DFT results

Within r2SCAN, La₃Ir₇Rh₂ (R3̄m, No. 166) is found to have a V/N of 18.4 Å^3/atom.
A manganese dopant on a cobalt site (site 1 of 3) in Ir₃Co₄Ag (P2/m, No. 10) (1 out of 16) was studied in TM (remark: doubtful: it includes the strain energy of another functional's geometry), where its substitution energy E_sub equals -0.35 eV.